Calculated properties

compound, symmetry, system, method, surface energy [J/m2]
Ba₂Pd₂Cd, #71, (010) surface plane, DFT-r2SCAN, 0.51